DFT results

| compound | space group | case | theory | average volume per atom [Å³/atom] |
|---|---|---|---|---|
| In3GaP2Sb2 | R3m | +3.6% biaxial strain in the (0001) plane | SevenNet-0 (machine-learned potential) | 30.9 |
| CsMg2Cd2P3 | P4mm | - | PET-OMat-S (machine-learned potential) | 26.2 |